First-principles data

Within r2SCAN+rVV10, GaTe (space group R-3m) (at 300 K) is found to have a median speed (heat carriers along the worst direction) of 0.90 km/s and a median lifetime (heat carriers along the worst direction) of 95 ps.